First-principles data

When Cs₄AsF₃ [#63] is calculated with r2SCAN+rVV10, the formation energy is -2.3 eV per atom. When In2Cr3O12 [R-3] is calculated with DFT (r2SCAN), the formation energy is -1.8 eV per atom.